Computed values

At the LAK on r2SCAN geometries level, an O atom (bonded to 2 In and 1 Zn; 3.64 Å from the defect) at interstitial H (charge +1; as a hydroxyl; nearest metals Zn at 2.4 Å, Zn at 2.6 Å, In at 2.7 Å, Ga at 3.0 Å and In at 3.0 Å) in amorphous InGaZnO₄ cooled from the melt at 270 K/ps (remark: such values missed their lab check; a learned potential made the glass; includes a lasting rearrangement of the glass) shows a quadrupole coupling C_Q of ¹⁷O of 5.20 MHz. At the HSE06 on r2SCAN geometries level, an O atom (bonded to 3 Ga; 3.19 Å from the defect) at an O vacancy (charge 0; the missing O was bonded to 1 In, 1 Ga and 1 Zn; nearest metals Ga at 1.4 Å, Zn at 1.5 Å, In at 2.8 Å, Ga at 3.3 Å and Zn at 3.5 Å) in amorphous oxide with a metal composition of In:Ga:Zn = 1:1:4 (remark: such values missed their lab check; a learned potential made the glass) shows a quadrupole coupling C_Q of ¹⁷O of 4.95 MHz. At the r2SCAN level, an O atom (bonded to 3 Ga; 3.27 Å from the defect) at an O vacancy (charge +2; the missing O was bonded to 4 Ga; nearest metals Ga at 2.1 Å, Ga at 2.2 Å, Ga at 2.3 Å, Ga at 2.4 Å and Ga at 3.3 Å) in amorphous Ga₂O₃ (remark: such values missed their lab check; a learned potential made the glass) shows a quadrupole coupling C_Q of ¹⁷O of 5.14 MHz and a field-gradient asymmetry η of 0.50. According to r2SCAN with semicore states, an O atom (bonded to 1 Ga and 2 Zn at 1.83 to 1.95 Å) in amorphous In-Ga-Zn oxide (In:Ga:Zn = 1:1:2) (defect-free, quenched sample 4) (remark: such values missed their lab check; a learned potential made the glass) has a quadrupole coupling C_Q of ¹⁷O of 4.98 MHz.